We ran DFT-HSE06 on Al substituting for Cd in Cd2Zn2SSe3 in Amm2 (1 in 8) (remark: doubtful: it includes the strain energy of another functional's geometry) and found that its substitution energy is 0.67 eV.
We ran WC on indium incorporated on the tin sublattice (In_Sn) in Ba₃LaSn₂O₉ in #164 (sublattice concentration 1/4) (remark: doubtful: it includes the strain energy of another functional's geometry) and found that its substitution energy is 2.28 eV.
We ran PBEsol+DMFT on Ti₄S₆TeSe in #8 and found that its largest lasting moment of a d shell in the paramagnet is 0.066 μB, its largest instantaneous moment of a d shell is 1.476 μB and its mass enhancement of the quasiparticles is 1.094.
When a neutral magnesium antisite on the rhodium site (Mg_Rh) in Mg₃RhAg₂ in #164 (48-atom supercell) is calculated with HSE03, the density of states within about 0.4 eV of the Fermi level is 0.290 states/eV per atom.